formula	case	theory	remark	mean length of the stretching bonds [Å]	Cartesian force constant between the bond's two atoms (along the bond) [eV/Å²]	hydrogen-bond length from H to Cl [Å]
Q³ α-cristobalite SiO2(101) surface (4.9 SiOH nm⁻²)	band of the O-H stretch of hydrogen-bonded OH bonded to Si (one mode per cell) at the reacting site after the step O-MoOCl3* + H2O → O-MoOCl2(OH)* + HCl (earlier: MoOCl4 binds at O-H and loses Cl as HCl), 1.6 nm² cell	r2SCAN+rVV10	the product may have lower forms	0.975	42.3	2.12